Computed values

Crystal, Space group, System, Method, Remark, Result, experiment
NiCr₂SnO₆ (nickel chromium tin oxide), #146, -, r²SCAN, doubtful, directionally averaged hole effective mass (harmonic mean) 4.279 m₀, -
Ba₂Nb₂O₇ (barium niobium oxide), #12, at a pressure of 12 GPa, r²SCAN, -, computed lowest direct bandgap 3.328 eV, -
Mg-La-Pd compound Mg₂La₂Pd, #139, under biaxial strain of +3% in the (001) plane, HSEsol, -, volume 27 Å³ per atom, -
Y-Co-Al compound YCoAl₂, #63, at the lattice parameters of YCoIn₂, GGA-PBEsol, -, computed band gap 0.0 eV, -
Au2 In2 Se3 Te1, #5, -, SCAN+rVV10, -, me* 0.28 m₀, -
LiZn2InO4, I-42m, -, MACE-MPA-0 (machine-learned potential), -, lowest optical phonon frequency at Γ (imaginary shown as negative) 123.6 cm⁻¹, -
Sc-Co-Ni compound Sc₃Co₂Ni, #123, -, rVV10, -, magnetic moment per atom 0.1 Bohr magnetons per atom, -
BaRu₂C₂ (barium ruthenium carbide), #139, -, r²SCAN, -, ΔHf 0.0 eV atom⁻¹, -
NbRu3, I4/mmm, on the lattice of NbAl3, r²SCAN, -, computed band gap 0.0 eV, "unstrained NbRu3 (phase not stated): band gap 0 eV (a metal, no gap)"
Ti-Li compound Ti₃Li, #123, -, rMS-RPBEl, -, volume 18 Å³ per atom, -
BaPbLu₄O₈ (barium lead lutetium oxide), #38, under biaxial strain of +3% in the (001) plane, HSE06, -, computed band gap 4.2 eV, -
SnTiO₃ (tin titanium oxide), #11, under biaxial strain of +1.2% in the (010) plane, DSH, -, computed lowest direct bandgap 3.793 eV, -
RbBaBi, P63/mmc, -, GGA-PBEsol, -, bulk modulus B0 22 GPa, -
La2In2SiGe3, P3m1, -, GGA-PBEsol, -, D(E) averaged from about 0.4 eV below to about 0.4 eV above EF 0.373 states/eV per atom; Voigt–Reuss–Hill shear modulus 29.69 GPa; E_Hill 77.65 GPa; highest Γ-point phonon frequency of the simulation cell 239.7 cm⁻¹; mixing energy relative to LaInSi₂ and LaInGe₂ in the P3̄m1 structure -6.981 meV/atom; Poisson's ratio (Hill) 0.308, -
Br4 Cs1 F4 Fr3, #38, -, GGA-PBEsol, -, volume 31 Å³ per atom, -
MgZrN₂ (magnesium zirconium nitride), #166, -, HSE06, -, computed lowest direct bandgap 3.132 eV, -
Al6As5N, P31m, -, optB86b-vdW, doubtful: it includes the strain energy of another functional's geometry, mixing energy relative to AlN and AlAs in the P63mc structure 96.77 meV/atom, -
B2 Ba1 Mg1 O6 Sr1, #8, -, r²SCAN, -, me* 0.67 m₀, -
Hf-Pd-Al compound HfPd₂Al, #139, -, PBEsol+DMFT, -, largest persistent d-electron local moment in the paramagnet 0.020 μ_B; largest unscreened (instantaneous) d-shell local moment 0.786 μ_B; QP mass enhancement 1.014, -
C1 Cd1 N2, #166, -, PET-OMat-S (machine-learned potential), -, lowest optical phonon frequency at Γ (imaginary shown as negative) 177.6 cm⁻¹, -
LaRuZn, P-6m2, -, GGA-PBEsol, doubtful, average Fermi velocity 3.233 10⁵ m/s, -
zinc-blende MgTe, -, "+2% uniaxial deformation along [110], cell otherwise fixed", HSE06, -, computed band gap 3.1 eV, "unstrained MgTe (zincblende, F-43m): band gap 3.4 eV (direct, low temperature)"
BaIn2TeSe3, C2, "-3% biaxial strain in the (100) plane, other dimensions held", MVS, -, computed band gap 2.5 eV, -
Ag1 O4 P1 Sr1, #63, -, WC, -, me* 0.40 m₀, -
LiPbP (lithium lead phosphide), #129, -, GGA-PBEsol, without LO-TO splitting, maximum zone-center phonon frequency (no LO-TO splitting) 337 cm⁻¹, -
V₆WO₁₂ (vanadium tungsten oxide), #148, -, HSEsol, -, magnetic moment per atom 0.6 Bohr magnetons per atom, -
Hf₂ZrTi₃N₆ (hafnium zirconium titanium nitride), #12, -, HSE03+SOC, -, volume 11 Å³ per atom, -
Mo1 O4 S4 W3, #6, -, r2SCAN+D3(BJ), -, volume 15 Å³ per atom, -
As1 Ga3 Sb2, #156, at a pressure of 2 GPa, GGA-PBEsol, -, volume 26 Å³ per atom, -
Be₂HgZnSe₄ (beryllium mercury zinc selenide), #8, -, LDA, -, computed lowest direct bandgap 0.937 eV, -
AcKSe₂ (actinium potassium selenide), #166, under biaxial strain of -2% in the (0001) plane, r²SCAN, -, computed lowest direct bandgap 3.006 eV, -
Cu4HgO5, I4/m, -, MACE-MPA-0 (machine-learned potential), -, volume 11 Å³ per atom, -